Simulation summary

Task: estimate the r²SCAN result for AuPdSn2Sr in P4/nmm, tetragonal.
Answer: average volume of strontium atoms by Bader partitioning 19.9 Å^3, average volume of palladium atoms by Bader partitioning 24.9 Å^3, average volume of gold atoms by Bader partitioning 26.7 Å^3 and average volume of tin atoms by Bader partitioning 24.5 Å^3

Q: What does r2SCAN+rVV10 give for Rb6S17Sn5Zn4 in I-4m2, tetragonal?
A: The average volume of rubidium atoms by Bader partitioning is 28.6 Å^3, the average volume of zinc atoms by Bader partitioning is 13.2 Å^3, the average volume of tin atoms by Bader partitioning is 18.0 Å^3 and the average volume of sulfur atoms by Bader partitioning is 34.2 Å^3.

Q: What does r²SCAN give for Cr5P3Ti in P21/m, monoclinic?
A: The average volume of titanium atoms by Bader partitioning is 10.7 Å^3, the average volume of chromium atoms by Bader partitioning is 10.5 Å^3 and the average volume of phosphorus atoms by Bader partitioning is 17.5 Å^3.

Task: estimate the r²SCAN result for In2SiTi6 in P-62m, hexagonal.
Answer: average volume of titanium atoms by Bader partitioning 13.8 Å^3, average volume of indium atoms by Bader partitioning 28.4 Å^3 and average volume of silicon atoms by Bader partitioning 23.1 Å^3

Task: estimate the r²SCAN result for Ir6RuV in P4/mmm, tetragonal.
Answer: average volume of vanadium atoms by Bader partitioning 8.5 Å^3, average volume of ruthenium atoms by Bader partitioning 12.4 Å^3 and average volume of iridium atoms by Bader partitioning 15.1 Å^3

Q: What does r²SCAN give for BaH6Hf in P2/c, monoclinic?
A: The average volume of barium atoms by Bader partitioning is 24.4 Å^3, the average volume of hafnium atoms by Bader partitioning is 12.8 Å^3 and the average volume of hydrogen atoms by Bader partitioning is 8.8 Å^3.

Task: estimate the r²SCAN result for BaSr8 in I4/mmm, tetragonal.
Answer: average volume of barium atoms by Bader partitioning 52.1 Å^3 and average volume of strontium atoms by Bader partitioning 59.2 Å^3

Task: estimate the r²SCAN result for HfRuIrIn in F-43m.
Answer: average volume of hafnium atoms by Bader partitioning 12.2 Å^3, average volume of ruthenium atoms by Bader partitioning 18.3 Å^3, average volume of iridium atoms by Bader partitioning 21.5 Å^3 and average volume of indium atoms by Bader partitioning 14.5 Å^3

Q: What does r²SCAN give for Au3Ga4PtY2 in P-4m2, tetragonal?
A: The average volume of yttrium atoms by Bader partitioning is 16.4 Å^3, the average volume of platinum atoms by Bader partitioning is 23.5 Å^3, the average volume of gold atoms by Bader partitioning is 25.4 Å^3 and the average volume of gallium atoms by Bader partitioning is 15.0 Å^3.

Q: What does r²SCAN give for Ag2Au4MgSr in R-3m, rhombohedral?
A: The average volume of strontium atoms by Bader partitioning is 18.7 Å^3, the average volume of magnesium atoms by Bader partitioning is 5.8 Å^3, the average volume of silver atoms by Bader partitioning is 18.9 Å^3 and the average volume of gold atoms by Bader partitioning is 26.0 Å^3.

Q: What does r²SCAN give for As4HfNi3PdZr2 in Pm, monoclinic?
A: The average volume of hafnium atoms by Bader partitioning is 13.6 Å^3, the average volume of zirconium atoms by Bader partitioning is 13.7 Å^3, the average volume of nickel atoms by Bader partitioning is 13.3 Å^3, the average volume of palladium atoms by Bader partitioning is 18.1 Å^3 and the average volume of arsenic atoms by Bader partitioning is 20.9 Å^3.

Q: What does r2SCAN+U give for PbMn7O12 in Im-3?
A: The average volume of lead atoms by Bader partitioning is 16.8 Å^3, the average volume of manganese atoms by Bader partitioning is 8.0 Å^3 and the average volume of oxygen atoms by Bader partitioning is 11.2 Å^3.

Task: estimate the r2SCAN+U result for La4O22Si4V5 in P-1, triclinic.
Answer: average volume of lanthanum atoms by Bader partitioning 17.7 Å^3, average volume of vanadium atoms by Bader partitioning 7.7 Å^3, average volume of silicon atoms by Bader partitioning 2.7 Å^3 and average volume of oxygen atoms by Bader partitioning 13.5 Å^3

Task: estimate the r²SCAN result for CaNi2GeSi in I4mm.
Answer: average volume of calcium atoms by Bader partitioning 12.8 Å^3, average volume of nickel atoms by Bader partitioning 14.7 Å^3, average volume of germanium atoms by Bader partitioning 19.5 Å^3 and average volume of silicon atoms by Bader partitioning 16.9 Å^3

Q: What does r²SCAN give for Ca2Li3O6Ta in C2/m, monoclinic?
A: The average volume of lithium atoms by Bader partitioning is 3.4 Å^3, the average volume of calcium atoms by Bader partitioning is 11.3 Å^3, the average volume of tantalum atoms by Bader partitioning is 8.9 Å^3 and the average volume of oxygen atoms by Bader partitioning is 15.9 Å^3.

Task: estimate the r²SCAN result for Pd5SbZn2 in Fmm2, orthorhombic.
Answer: average volume of palladium atoms by Bader partitioning 16.3 Å^3, average volume of zinc atoms by Bader partitioning 12.1 Å^3 and average volume of antimony atoms by Bader partitioning 17.0 Å^3

Q: What does r²SCAN give for NbTa3Ti2 in P21/m, monoclinic?
A: The average volume of titanium atoms by Bader partitioning is 12.2 Å^3, the average volume of tantalum atoms by Bader partitioning is 20.9 Å^3 and the average volume of niobium atoms by Bader partitioning is 19.8 Å^3.

Task: estimate the r2SCAN+rVV10 result for Cl2Cs3I5Sn2 in I4/mmm, tetragonal.
Answer: average volume of cesium atoms by Bader partitioning 43.3 Å^3, average volume of tin atoms by Bader partitioning 23.1 Å^3, average volume of iodine atoms by Bader partitioning 52.2 Å^3 and average volume of chlorine atoms by Bader partitioning 40.8 Å^3

Q: What does r²SCAN give for NbW in Cmmm?
A: The average volume of niobium atoms by Bader partitioning is 14.9 Å^3 and the average volume of tungsten atoms by Bader partitioning is 18.6 Å^3.

Task: estimate the r²SCAN result for Sc2PtGe2 in P4/mbm.
Answer: average volume of scandium atoms by Bader partitioning 11.5 Å^3, average volume of platinum atoms by Bader partitioning 25.6 Å^3 and average volume of germanium atoms by Bader partitioning 19.9 Å^3

Q: What does r2SCAN+rVV10 give for K4Nb2OS10 in Pca21, orthorhombic?
A: The average volume of potassium atoms by Bader partitioning is 21.1 Å^3, the average volume of niobium atoms by Bader partitioning is 11.6 Å^3, the average volume of oxygen atoms by Bader partitioning is 19.1 Å^3 and the average volume of sulfur atoms by Bader partitioning is 28.8 Å^3.

Q: What does r²SCAN give for ZnH4C4O4 (zinc succinate) in C2, monoclinic?
A: The average volume of zinc atoms by Bader partitioning is 11.1 Å^3, the average volume of hydrogen atoms by Bader partitioning is 6.6 Å^3, the average volume of carbon atoms by Bader partitioning is 6.7 Å^3 and the average volume of oxygen atoms by Bader partitioning is 16.7 Å^3.

Task: estimate the r²SCAN result for Al9Co3Y2 in C2/c, monoclinic.
Answer: average volume of yttrium atoms by Bader partitioning 15.1 Å^3, average volume of cobalt atoms by Bader partitioning 27.1 Å^3 and average volume of aluminum atoms by Bader partitioning 11.8 Å^3

Q: What does r²SCAN give for O6Si2TlY in C2/c, monoclinic?
A: The average volume of thallium atoms by Bader partitioning is 24.9 Å^3, the average volume of yttrium atoms by Bader partitioning is 12.4 Å^3, the average volume of silicon atoms by Bader partitioning is 2.9 Å^3 and the average volume of oxygen atoms by Bader partitioning is 15.5 Å^3.